| compound | space group | method | atomic volume [Å3/atom] |
|---|---|---|---|
| orthorhombic HfO$_6$W$_2$ | Pnnm, No. 58 | r2SCAN | 11.3 |